PBE0 run on Sn2Ge6Se7Te [Pm], neutral Ge vacancy (site 6 of 6), 32-atom cell finished: computed widest gap near the Fermi level = 0.783 eV, computed gap between filled and empty levels = 0.000 eV
DFT (PBEsol) run on CuIrS₂ [P2₁/m, No. 11], Sn_Ir defect, site fraction 1/8 finished: substitution energy = 0.22 eV
PET-MAD-S 1.6 (machine-learned potential) run on LaAu₂Zn₂ [I4/mmm, No. 139] finished: shear modulus (Hill average) = 14.40 GPa, Young's modulus (Hill average) = 41.00 GPa, elastic constant C11 = 95.49 GPa, elastic constant C12 = 88.69 GPa, elastic constant C13 = 81.37 GPa, elastic constant C33 = 116.2 GPa
HSE06 hybrid DFT run on ScZr12Zn3 [P4/mmm], W substituting for Zr (site 3 of 5), 1 in 24 finished: substitution energy = 0.97 eV
r2SCAN meta-GGA run on CsMg₂Cd₂As₃ [P4mm, No. 99], neutral Va_As defect (next to 4 Mg), 32 atoms per supercell, pure elements as reference finished: formation energy = 3.64 eV
r2SCAN meta-GGA run on ordered In₀.₇₅Ga₀.₂₅Bi [P4̄3m, No. 215], Ge_Ga defect, site fraction 1/4 finished: lattice constant a = 6.468 Å, mean distance from the doped site to its 10 nearest neighbours = 3.219 Å, change in volume per atom = 0.473 %
r²SCAN+rVV10 run on PbO [P63mc], Bi substituting for Pb (site 2 of 2), 1 in 16 finished: substitution energy = 1.18 eV
r2SCAN meta-GGA run on CrRh2 [P63/mmc], (0001) surface, 6.4 Å film finished: mean distance to the nearest neighbour = 2.491 Å, distance between the film's outermost nuclei = 3.926 Å, shortest distance between two atoms = 2.491 Å
r2SCAN meta-GGA run on NiCd₃(111) slab [Pm3̄m, No. 221], 7.1 Å thick film (remark: doubtful) finished: density of states within about 0.2 eV of the Fermi level = 0.637 states/eV per atom
DFT (PBEsol) run on Sr₂CaO₃ [P3̄m1, No. 164] finished: volume = 15.7 Å³/atom
HSE06 hybrid DFT run on BaBF5 [Pmn21], (100) surface, 7.4 Å film finished: surface energy = 0.35 J/m2
PET-MAD-S 1.6 (machine-learned potential) run on CsLiZrF₆(112̄0) slab [P312, No. 149], 5.5 Å thick film finished: surface energy = 0.24 J/m2